DFT results

Calculations on Ti<sub>3</sub>HfO<sub>8</sub> [C222] with r2SCAN+D3(BJ)-ATM yield a calculated E<sub>g</sub> of 2.68 eV.
Calculations on AlIn<sub>3</sub>NAs<sub>3</sub> [Pmm2] (at a pressure of 2 GPa) with PBEsol yield a mean density of states in a window of roughly ±0.2 eV centred on E<sub>F</sub> of 0.041 states/eV per atom.
Calculations on Mo<sub>2</sub>YLaN<sub>6</sub> [Amm2] with PBEsol (remark: without LO-TO splitting) yield an ω<sub>max</sub>(Γ) of 926 cm⁻¹.
With PET-OMat-S (machine-learned potential), we obtain for Al<sub>2</sub>CO [R-3m] a mean atomic volume of 10.2 Å³ per atom.
Calculations on BiNbLi<sub>2</sub>O<sub>6</sub> [R-3] with r²SCAN yield a ΔE<sub>f</sub> of -2.04 eV per atom.
With r²SCAN, we obtain for Mg3Ti2Ru [P4/mmm] a ΔE<sub>f</sub> of -0.15 eV per atom.
With PBEsol, we obtain for Ni4NbWAl6 [C2/m] a wavenumber of the lowest-lying optical phonon at the Brillouin zone centre (negative if imaginary) of 51.00 cm⁻¹.
With BEEF-vdW, we obtain for NbHfCSb [P6<sub>3</sub>mc] a ΔE<sub>f</sub> of -0.60 eV per atom.